Within mBJ, AgHgBiS3 [Cc, #9] is found to have a hole eff. mass (directional harmonic avg.) of 1.039 mₑ. Zr3Si3N8 [R3, #146] (+1.6% axial strain in the [0001] direction) was studied in PBE, where its a-axis lattice constant equals 9.255 Å, its length of lattice vector c equals 6.855 Å, its crystal density equals 4.605 g/cm^3, its mean NN distance equals 1.818 Å, its shortest N nearest-neighbour distance equals 1.715 Å and its maximum first-shell N–neighbour separation r_max equals 1.984 Å. ordered In0.75Al0.25P0.25As0.75 [R3m, #160] (+1.5% (0001) biaxial strain) was studied in LDA, where its atomic volume equals 26.0 Å^3/atom. orthorhombic SnSe [Pnma, #62] (+2.4% (100) biaxial strain) was studied in PBE0@PBE (remark: doubtful: the step to a band edge, which was taken from another method's bands, may not hold here), where its calculated minimum direct energy gap equals 1.918 eV. In experiments on unstrained SnSe (orthorhombic, Pnma), the smallest direct gap is 1.2 eV (300 K). ordered InAlSb0.5As2.5 [R3m, #160] was studied in r2SCAN, where its atomic volume equals 27.3 Å^3/atom. B2 FeAl (+2% (110) biaxial strain) was studied in PBEsol (remark: doubtful), where its average in-plane stress (σxx + σyy)/2 (tensile > 0) equals 7.421 GPa. A sheet of NiO (+2% biaxial strain in its plane) was studied in HSE06 (remark: doubtful: the run may have ended in a false, metastable or unconverged electronic or spin state), where its maximum site-projected spin moment equals 1.250 μB. ScGaO3 [R32, #155] was studied in PBE, where its formation enthalpy equals -2.61 eV per atom. B2 CoGa [Pm-3m, #221] (-2.4% axial strain in the [110] direction) was studied in WC, where its electronic density of states near the Fermi level (within about 0.2 eV) equals 0.581 states/eV per atom and its mean carrier speed at the Fermi energy equals 2.963 10⁵ m/s. Mg3B2O6 [Pnnm] (-0.75% biaxial strain in the (010) plane) was studied in PET-MAD-S 1.6 (machine-learned potential), where its elastic strain energy equals 1.086 meV atom⁻¹ and its average in-plane stress (σxx + σyy)/2 (tensile > 0) equals -2.520 GPa. Mo4S4SeTe3 [Pm] (+0.5% biaxial strain in the (001) plane) was studied in r2SCAN+D3(BJ), where its maximum first-shell Se–neighbour separation r_max equals 2.549 Å and its εzz (z normal to the (001) plane) equals -0.232 %. ordered Hf0.5Zr0.5O2 [I4_1/a, #88] (+1% (001) biaxial strain) was studied in PBE, where its elastic strain energy equals 3.583 meV atom⁻¹ and its average in-plane stress (σxx + σyy)/2 (tensile > 0) equals 5.228 GPa.